DFT results

Formula; Space group; System; Theory; Result
YIn2AlN4 (yttrium indium aluminum nitride); #139; under an applied pressure of 8 GPa; r2SCAN; atomic volume 11.7 Å³ per atom
Bi4 Se1 Te2; #166; -; PBE+D3(BJ); formation energy from the elements -0.22 eV per atom